Calculated properties

formula  symmetry  functional  result
ordered AgHg0.5Zn0.5Cl2  I-42m  derived from G0W0 from HSE06  widening of HSE06's gap by G0W0 1.46 eV
CsAgI2  C2/c  r²SCAN  magnetic moment 0.00 μB per atom
Y2MnNi  I4_1md  r²SCAN  magnetic moment 0.00 μB per atom
Tl2RaGeTe4  I-42m  HSE06  computed least direct gap 1.07 eV
K3Ag3P2  R-3m  r2SCAN+rVV10  volume 25.7 Å³ per atom
MgCoC  P6_3/mmc  r²SCAN  formation energy 0.30 eV per atom
Ca4Nd4Cu3Al2O16  I4/mmm  r²SCAN  density 5.90 g/cm³; energy above competing phases 38 meV/atom; states at Fermi level 0.00 per eV per atom
Mg2AlNbO6  R3  r²SCAN  shear modulus 92 GPa; Young's modulus 234 GPa